First-principles data

- 3C-carborundum, +1.5% uniaxial strain parallel to [111]: GFN1-xTB (tight binding) E(ε) − E(0) 3.200 meV/atom, uniaxial stress σ (positive in tension) 6.041 GPa